Calculated properties

the aqueous cleavage of the Si-Si bond of SiH2(OH)-Si(SiH3)2GeH3 (a cluster model of SiGe) by HF2⁻, 3 further explicit waters, etchant at 1 mol/L, associative path / r2SCAN-D4/SMD//B3LYP-D4 (remark: this method missed its lab check; rough, as its top isn't a saddle) / Gibbs energy barrier at 25 °C (largest rise from the reactants or any minimum reached first): 78.3 kJ/mol / log10 of the Eyring rate per bond in s⁻¹ (25 °C, 1 mol/L of etchant): -0.9
acid hydrolysis of the Si–N bond in the silicon nitride cluster model SiH(OH)2-NHSiH3 by H3O⁺ in aqueous solution, associative pathway, 3 additional explicit waters, etchant concentration 1 mol/L / ωB97M-V/SMD//B3LYP-D4 (remark: this method missed its lab check; the vibrations don't confirm a saddle; ωB97M-V's Si-N barriers are far below those from measured etch rates) / Gibbs energy barrier at 25 °C (largest rise from the reactants or any minimum reached first): 38.1 kJ/mol / log10 of the Eyring rate per bond in s⁻¹ (25 °C, 1 mol/L of etchant): 6.1 / log10 of the second-order Eyring rate constant per bond in L mol⁻¹ s⁻¹ (25 °C, dilute limit): 6.1
the aqueous cleavage of the Si-F bond of Si(OH)2F-F by water (helped by HF), 3 further explicit waters, etchant at 1 mol/L, an alternative to the lowest path found, associative path / ωB97M-V/C-PCM//B3LYP-D4 (remark: this method missed its lab check) / Gibbs energy barrier at 25 °C (largest rise from the reactants or any minimum reached first): 69.6 kJ/mol
the aqueous cleavage of the Ge-H bond of Ge(SiH3)(OH)2-H (a cluster model of SiGe) by F⁻, 3 further explicit waters, etchant at 1 mol/L, associative path / ωB97M-V/C-PCM//B3LYP-D4 (remark: this method missed its lab check; ωB97M-V's barriers for Ge and SiGe are far above those from measured etch rates) / Gibbs energy barrier at 25 °C (largest rise from the reactants or any minimum reached first): 123.7 kJ/mol / log10 of the Eyring rate per bond in s⁻¹ (25 °C, 1 mol/L of etchant): -8.9
HF-promoted aqueous hydrolysis of SiH3-Cl at the Si-Cl bond, associative pathway, 3 additional explicit waters, etchant concentration 1 mol/L / PBE0-D3(BJ)/SMD//B3LYP-D4 (remark: this method missed its lab check) / Gibbs energy barrier at 25 °C (largest rise from the reactants or any minimum reached first): 27.7 kJ/mol / log10 of the Eyring rate per bond in s⁻¹ (25 °C, 1 mol/L of etchant): 7.9
aqueous cleavage of the Si-Si bond of SiF-Si at a corner of a ten-atom cage cut from silicon and capped with H, as on a (111) face (a cluster model of silicon) by HF, associative pathway, 3 additional explicit waters, etchant concentration 1 mol/L / PBE0-D3(BJ)/SMD//B3LYP-D4 (remark: this method missed its lab check; a lower path may exist) / Gibbs energy barrier at 25 °C (largest rise from the reactants or any minimum reached first): 108.5 kJ/mol / log10 of the Eyring rate per bond in s⁻¹ (25 °C, 1 mol/L of etchant): -6.2
aqueous-phase HCl attack that cleaves the Hf–O bond of the Hf-silicate model cluster Hf(OH)3-OSi(OH)3, extra explicit H2O: 3, etchant: 1 mol/L, preassociated, pathway: metal binds incoming ligand first / ωB97M-V/C-PCM//B3LYP-D4 (remark: this method missed its lab check; rough, as its top isn't a saddle; the metal has fewer neighbors than in many solids, so may react far more easily than its film; the metal may hold too few waters; ωB97M-V's barriers on metals are below measured ones; forms with a further bridge, which can be much lower, were left out) / Gibbs energy barrier at 25 °C (largest rise from the reactants or any minimum reached first): 83.7 kJ/mol / log10 of the Eyring rate per bond in s⁻¹ (25 °C, 1 mol/L of preassociated etchant): -1.9
Si–Si bond scission in Si(SiH3)(OH)2-SiH3 (Si cluster model) by aqueous F⁻ in the presence of NH4⁺, associative alternative to the most favorable pathway found, 1 M etchant as a preformed complex, 3 added explicit waters / r2SCAN-D4/SMD//B3LYP-D4 (remark: this method missed its lab check) / Gibbs energy barrier at 25 °C (largest rise from the reactants or any minimum reached first): 48.5 kJ/mol